Calculated properties

[r2SCAN+rVV10] stannite Cu2HgGeS4 (I-42m), Co substituting for Hg, 1 in 4: calculated widest band gap in the vicinity of the Fermi level = 0.514 eV, calculated energy gap between occupied and unoccupied states = 0.514 eV [experimental value: undoped Cu2HgGeS4 (high-temperature orthorhombic, Pmn21): band gap = 1.6 eV]
[DFT-LDA] Y2SrO4 (I41/amd, No. 141), potassium substitutional on strontium (K_Sr), 1 in every 4 substituted: net μ_spin per cell = 0.976 μB, maximum spin magnetic moment on a single atom = 0.095 μB
[DFT (PBEsol)] MgTiIrAl (F-43m), (110) surface, 17.5 Å film: surface energy γ = 1.9 J/m2
[HSE06 hybrid DFT] Cu2NiCo4 (C2/m, No. 12) (remark: doubtful: the run may have ended in a false, metastable or unconverged electronic or spin state): degree of spin polarisation around E_F = -1.15 %
[DFT (PBEsol)] CoNi3Cu2 (P3m1), (11-20) surface, 3.7 Å film: workfunction = 4.5 eV
[HSE06 hybrid DFT] AlGa3Mg2O8 (C2/m, No. 12), neutral gallium vacancy defect (v_Ga) (6-fold site), supercell of 28 atoms: calculated widest band gap in the vicinity of the Fermi level = 2.719 eV, calculated energy gap between occupied and unoccupied states = 0.000 eV, net μ_spin per cell = 3 μB, maximum spin magnetic moment on a single atom = 0.588 μB
[r2SCAN meta-GGA] LaInO (P4/nmm): lattice constant a = 4.085 Å, c = 8.570 Å, calculated density = 6.265 g/cm3, average nearest-neighbour interatomic distance = 2.635 Å, mean interatomic distance between indium and its 4 nearest neighbouring atoms = 3.171 Å
[DFT (PBEsol)] Sc2GeO5 (C2/c, No. 15), neutral scandium vacancy defect (v_Sc) (site 3 of 3), supercell of 48 atoms (remark: doubtful: two programs disagree under PBEsol): calculated widest band gap in the vicinity of the Fermi level = 3.754 eV
[HSE06 hybrid DFT] Ba2NH(11-20) surface (P-3m1, No. 164), 9.6 Å thin film: ionization potential = 2.2 eV
[r2SCAN meta-GGA] ScPtIn2 (I4/mmm): ΔE_f = -0.7 eV per atom
[DFT (PBEsol)] Zr4Te3Se (Pm, No. 6): ΔE_f = -1.0 eV per atom
[DFT (PBEsol)] W4Nb (I4/m, No. 87): volume = 16 Å^3/atom
[AM05] CaSr2(110) surface (I4/mmm, No. 139), 8.7 Å thin film (remark: doubtful: it includes the strain energy of another functional's geometry): surface energy γ = 0.6 J/m2
[optB88-vdW] In6N2P3Sb (Pm), neutral N vacancy (site 1 of 2), 24-atom cell, from the pure elements (remark: doubtful: it includes the strain energy of another functional's geometry): defect formation energy = -0.1 eV
[HSE06 hybrid DFT] double perovskite WNiCa2O6, sulfur substitutional on oxygen (S_O) (site 3 of 3), 1 in every 24 substituted: calculated widest band gap in the vicinity of the Fermi level = 3.208 eV, calculated energy gap between occupied and unoccupied states = 3.208 eV, net μ_spin per cell = 8 μB, maximum spin magnetic moment on a single atom = 1.763 μB
[r2SCAN+rVV10] AgCuF6 (R-3), (10-10) surface, 6.1 Å film: net magnetization = 0.1 Bohr magnetons per atom